Calculated properties

formula & symmetry & system & method & remark & result \\
\hline
Cl1 F1 H4 Rb6 & C2/m & - & evGW0@r²SCAN & - & theoretical band gap 6.13 eV \\
CsCuBr$_{2}$ (cesium copper bromide) & P4/nmm & - & DFT (r2SCAN) & without LO-TO splitting & highest zone-center phonon 177 cm-1 \\
Ca2Pd3Ga & R-3m & - & hybrid DFT (HSE06) & - & lowest optical phonon at the zone centre (negative if imaginary) 80.74 cm⁻¹ \\
MgBiF6 & C2/m & - & PET-MAD-S 1.6 (machine-learned potential) & doubtful: it includes the strain energy of another functional's geometry & formation energy -2.72 eV/atom \\
Ag1 Cd1 F1 Se1 & P4/nmm & - & PET-MAD-S 1.6 (machine-learned potential) & - & elastic constant C11 99.23 GPa; elastic constant C12 68.48 GPa; elastic constant C13 41.78 GPa; elastic constant C33 93.60 GPa; elastic constant C44 -9.79 GPa \\
Hf2RuPdP2 & Pmm2 & - & DFT-PBEsol & - & energy relative to the I-42d order 3.690 meV/atom \\
ReCoGe & P-62m & - & hybrid DFT (HSE06) & - & magnetic moment 0.28 μB/atom \\
C$_{8}$H$_{4}$N$_{2}$O$_{2}$ & P2$_{1}$/c & - & r²SCAN+D3(BJ) & - & hole mass (harmonic mean over directions) 2.457 m_e \\
Mn$_{5}$B$_{2}$ (manganese boride) & C2/c & - & PET-OMat-S (machine-learned potential) & - & elastic Debye temperature 589.6 K \\
fcc Ar & - & at 1.5 GPa & DFT (LDA) & doubtful: the pseudopotential, basis or grid may have caused an error & volume 25.7 Å³/atom \\
Ba2Au2Sn & C2/c & - & SevenNet-0 (machine-learned potential) & - & bulk modulus 33 GPa \\
Fe$_{6}$AlGe (iron aluminum germanide) & P$\bar{6}$m2 & ferromagnetic & WC & - & density of states within about 0.2 eV of the Fermi level 0.770 states/eV per atom; spin polarisation near the Fermi level -8.24 %; largest spin moment on one atom 2.066 μB \\